{"formula": "a-InGaO (In:Ga = 3:1)", "case": "O atom (bonded to 2 In and 2 Ga; 3.93 Å from the defect) at an O vacancy holding one H (charge +1; as H on metal; the missing O was bonded to 4 In; nearest metals In at 2.0 Å, In at 2.2 Å, In at 2.4 Å, In at 2.6 Å and In at 3.3 Å)", "xc": "HSE06 on r2SCAN geometries", "remark": "such values missed their lab check; a learned potential made the glass", "¹⁷O C_Q [MHz]": 3.40}
{"formula": "amorphous indium gallium zinc oxide with an atomic ratio of In:Ga:Zn = 2:1:3", "case": "O atom (bonded to 1 In and 3 Zn; 3.30 Å from the defect) at an O vacancy (charge 0; the missing O was bonded to 3 In and 1 Zn; nearest metals Zn at 1.9 Å, In at 1.9 Å, In at 2.1 Å, In at 2.3 Å and Ga at 3.3 Å)", "xc": "LAK on r2SCAN geometries", "remark": "such values missed their lab check; a learned potential made the glass", "¹⁷O C_Q [MHz]": -1.17}